Simulation summary

- Ca2MnIrO6 (P21/c): HSE06 theoretical least direct gap 1.08 eV
- KTl3In2Cl6 (C2/m): r2SCAN+rVV10 theoretical least direct gap 2.34 eV, theoretical band gap with spin-orbit coupling 2.21 eV